According to optB88-vdW, KRe2S6 (space group Fd-3m) (under 8 GPa pressure) has a near-Fermi-level density of states (DOS, window half-width ≈ 0.4 eV) of 0.804 states/eV per atom. At the MS2 level, Ge2S6Sb2Sn (space group R3m) (remark: doubtful: the average over energy may be far from the value at the Fermi level itself, and can even change the other way) shows a near-Fermi-level density of states (DOS, window half-width ≈ 0.4 eV) of 0.158 states/eV per atom. At the r2SCAN level, HfSn3Se8 (space group Pm-3m) shows a near-Fermi-level density of states (DOS, window half-width ≈ 0.4 eV) of 0.738 states/eV per atom. At the PBEsol level, Ge2Si8Ta2W3 (space group Fmm2) shows a near-Fermi-level density of states (DOS, window half-width ≈ 0.4 eV) of 0.255 states/eV per atom. At the PBE+D3(BJ) level, VPtS2Se2 (space group P3m1) shows a near-Fermi-level density of states (DOS, window half-width ≈ 0.4 eV) of 0.464 states/eV per atom, a degree of spin polarisation around E_F of 61.49 % and a maximum local spin moment of 1.223 Bohr magnetons. At the PBE level, CoNi3Si8 (space group Cmmm) shows a near-Fermi-level density of states (DOS, window half-width ≈ 0.4 eV) of 0.223 states/eV per atom. At the PBE level, ordered Pd2Ge0.5Si0.5 (space group P-6) shows a near-Fermi-level density of states (DOS, window half-width ≈ 0.4 eV) of 0.229 states/eV per atom. At the PBEsol level, ordered Hf0.125Ti0.875Si (space group Fmmm) (under biaxial strain of +3% in the (100) plane, other dimensions fixed) shows a near-Fermi-level density of states (DOS, window half-width ≈ 0.4 eV) of 0.626 states/eV per atom, an E(ε) − E(0) of 23.24 meV atom⁻¹ and an average in-plane stress (tensile positive) of 8.290 GPa. At the rSCAN level, SSeSn2Te2 (space group C2/m) shows a near-Fermi-level density of states (DOS, window half-width ≈ 0.4 eV) of 0.259 states/eV per atom. According to PBE, CoCu2In6Pd3 (space group P2/m) has a near-Fermi-level density of states (DOS, window half-width ≈ 0.4 eV) of 0.466 states/eV per atom, a degree of spin polarisation around E_F of -8.55 % and a maximum local spin moment of 0.573 Bohr magnetons. According to PW91, O8Ta2TiW (space group Pm) has a near-Fermi-level density of states (DOS, window half-width ≈ 0.4 eV) of 0.478 states/eV per atom. At the PBE+D3(BJ) level, NbMo3Se8 (space group Pm) shows a near-Fermi-level density of states (DOS, window half-width ≈ 0.4 eV) of 0.350 states/eV per atom. At the rev-vdW-DF2 level, MoB4 (molybdenum tetraboride) (space group Immm) shows a near-Fermi-level density of states (DOS, window half-width ≈ 0.4 eV) of 0.098 states/eV per atom. At the r2SCAN level, Al12CuIr3 (space group Pmm2) shows a near-Fermi-level density of states (DOS, window half-width ≈ 0.4 eV) of 0.222 states/eV per atom. According to PBE, C2GeTa (space group P63mc) has a near-Fermi-level density of states (DOS, window half-width ≈ 0.4 eV) of 0.298 states/eV per atom. At the AM05 level, CoWP (space group Pnma) (-1% uniaxial strain along [010]) shows a near-Fermi-level density of states (DOS, window half-width ≈ 0.4 eV) of 0.619 states/eV per atom.